Calculated properties

[PBEsol on rescaled r2SCAN geometries] lithium fluoride (LiF) (Fm-3m), brittle cleavage parallel to the (111) crystallographic plane, cut with steps, periodic cell with sides 5.64 and 5.64 Å and included angle 60° (remark: not checked against measurements; may be of another magnetic state; a lower structure may be missing; may depend on the slab's thickness): relaxed W_sep (two-surface total, lowest-energy r2SCAN geometry found) = 1.653 J/m2
[rev-vdW-DF2 on rescaled r2SCAN+rVV10 geometries] SnO (P4/nmm), cleavage on the (001) plane, litharge structure, cut between atomic planes 2.48 Å apart, with Sn outermost on both sides (remark: not checked against measurements): relaxed work of separation W_sep in the 1×1 surface cell (both surfaces combined) = 0.409 J/m2, sum of the unrelaxed surface energies of the two cleavage faces (γ_1 + γ_2) = 0.403 J/m2, σ_max in rigid decohesion (estimated at the r2SCAN+rVV10 peak-traction opening) = 1.69 GPa
[r2SCAN+rVV10 on r2SCAN geometries] copper (Cu) (Fm-3m), brittle cleavage along a (100) sheet of Mg solutes occupying Cu lattice sites, magnesium sheet concentration 3.92/nm², equivalent to 1 in every 4 primitive planar cells, neutral supercell, split at an interlayer distance of 1.79 Å (remark: not checked against measurements): relaxed work of separation W_sep (both surfaces combined) = 3.56 J/m2
[RPBE on rescaled r2SCAN geometries] Rh2Si (Pnma), brittle cleavage parallel to the (001) crystallographic plane, isostructural with Co2Si, b axis shortest and c longest, split between layers 0.80 Å apart to give two rhodium-terminated surfaces (remark: not checked against measurements; may be of another magnetic state): relaxed work of separation W_sep in the 1×1 surface cell (both surfaces combined) = 3.67 J/m2, sum of the unrelaxed surface energies of the two cleavage faces (γ_1 + γ_2) = 3.92 J/m2, ideal cleavage strength (rigid separation, estimated at the opening where the r2SCAN stress peaks) = 25.7 GPa
[r2SCAN] Rh (Fm-3m), cleavage through a sheet of Te on Rh sites in the (111) plane, 4.0 Te per nm² or 1 per 4 primitive cells of the plane, neutral cell, cut between atomic planes 2.19 Å apart (remark: not checked against measurements): relaxed work of separation W_sep (both surfaces combined) = 3.26 J/m2
[r2SCAN+rVV10 on r2SCAN geometries] potassium metatantalate (KTaO3) (Pm-3m), brittle cleavage parallel to the (100) crystallographic plane, cubic perovskite structure, cut with steps, lateral supercell 5.64 × 5.64 Å (remark: not checked against measurements; may depend on the slab's thickness): relaxed W_sep (two-surface total, lowest-energy r2SCAN geometry found) = 2.86 J/m2
[r2SCAN] cadmium(II) selenide (CdSe) (F-43m), brittle cleavage parallel to the (100) crystallographic plane, cleaved between atomic layers 1.53 Å apart, one surface Se-terminated and the other Cd-terminated (remark: not checked against measurements; may depend on the slab's thickness): relaxed work of separation W_sep in the 1×1 surface cell (both surfaces combined) = 2.81 J/m2, sum of the unrelaxed surface energies of the two cleavage faces (γ_1 + γ_2) = 2.90 J/m2, unrelaxed cleavage energy per broken bond = 1.70 eV
[RPBE on rescaled r2SCAN geometries] TiRu (Pm-3m), brittle cleavage parallel to the (111) crystallographic plane, cleaved between atomic layers 0.89 Å apart, one surface Ti-terminated and the other Ru-terminated (remark: not checked against measurements; may be of another magnetic state): relaxed work of separation W_sep in the 1×1 surface cell (both surfaces combined) = 5.28 J/m2, sum of the unrelaxed surface energies of the two cleavage faces (γ_1 + γ_2) = 5.67 J/m2, ideal cleavage strength (rigid separation, estimated at the opening where the r2SCAN stress peaks) = 33.3 GPa